Computed values

Calculations on TS1, in water, for the OH⁻ anion, accompanied by N(CH3)4⁺, cleaving the Ge-Si bond of GeH2(OH)-SiH3 (SiGe cluster model) (3 further explicit waters, etchant at 1 mol/L, its parts already together, associative path; at this point: Ge-O forms and H transfer) with ωB97M-V/SMD//B3LYP-D4 yield a Wiberg bond index of the Ge–Si bond to the leaving group of 0.97, a partial charge on the central Ge from IAO population analysis of 0.64 e, an IAO atomic charge on the departing Si atom of 0.41 e and a Wiberg bond order of the Ge–O bond being formed of 0.13.
Calculations on the transition state in the aqueous oxidation of the Ge-Si bond of GeH(SiH3)2-SiH3 (a cluster model of SiGe) by H2O2 with HCl (3 further explicit waters, etchant at 1 mol/L, its parts already together, one-step oxidation; at this point: Ge-O forms, Si-O forms, Ge-Si breaks, O-O breaks and 2 H transfers) with ωB97M-V/SMD//B3LYP-D4 yield a Wiberg bond index of the Ge–Si bond to the leaving group of 0.71, a partial charge on the central Ge from IAO population analysis of -0.15 e, an IAO atomic charge on the departing Si atom of 0.67 e and a Wiberg bond order of the Ge–O bond being formed of 0.15.
With ωB97M-V/SMD//B3LYP-D4, we obtain for the second transition state in the aqueous cleavage of the Ge-Si bond of Ge(OH)3-SiH3 (a cluster model of SiGe) by OH⁻ with N(CH3)4⁺ (3 further explicit waters, etchant at 1 mol/L, its parts already together, associative path; at this point: Ge-Si breaks) a Wiberg bond index of the Ge–Si bond to the leaving group of 0.09, a partial charge on the central Ge from IAO population analysis of 1.74 e and an IAO atomic charge on the departing Si atom of -0.32 e.
With ωB97M-V/SMD//B3LYP-D4, we obtain for TS2 of the aqueous GeH(SiH3)2-SiH3 + HF + H3O⁺ reaction (Ge–Si cleavage, cluster model of SiGe) (3 further explicit waters, etchant at 1 mol/L, its parts already together, dissociative path; at this point: Ge-F forms) a Wiberg bond index of the Ge–Si bond to the leaving group of 0.12, a partial charge on the central Ge from IAO population analysis of 0.42 e, an IAO atomic charge on the departing Si atom of 0.72 e and a Wiberg bond order of the Ge–F bond being formed of 0.13.